The point defect V_Zn^{0} (site 2 of 7) in Zn7S5SeTe (R3m, No. 160) (42-atom cell, from the pure elements) was studied in MACE-MPA-0 (machine-learned potential), where its E_f equals 2.27 eV.